Calculated properties

BaCa3Pd2O6 (space group C2) was studied in DFT-r2SCAN, where its ρ equals 5.439 g/cm^3, its average nearest-neighbor distance ⟨dNN⟩ equals 2.132 Å, its lattice constant a equals 5.266 Å, its b-axis lattice constant equals 12.55 Å, its c equals 5.273 Å and its conventional unit cell angle β equals 97.03 deg.
Within DFT-HSE06, Al10As8BiP (space group P-4) is found to have a ρ of 3.942 g/cm^3, an average nearest-neighbor distance ⟨dNN⟩ of 2.455 Å, a lattice constant a of 9.040 Å, a c of 5.718 Å, a mean nearest-neighbour (NN) distance of bismuth for a coordination number of 4 of 2.655 Å and a mean nearest-neighbour (NN) distance of phosphorus for a coordination number of 4 of 2.410 Å.
Zn2Hg3SeTe4 (space group C2) was studied in DFT-r2SCAN, where its ρ equals 7.031 g/cm^3, its average nearest-neighbor distance ⟨dNN⟩ equals 2.632 Å, its lattice constant a equals 13.97 Å, its b-axis lattice constant equals 6.314 Å, its c equals 9.931 Å and its conventional unit cell angle β equals 134.5 deg.
Within DFT-r2SCAN, Cd6Ru (space group Fm-3m) is found to have a ρ of 8.930 g/cm^3, an average nearest-neighbor distance ⟨dNN⟩ of 2.943 Å, a lattice constant a of 8.324 Å and a mean nearest-neighbour (NN) distance of cadmium for a coordination number of 10 of 2.943 Å.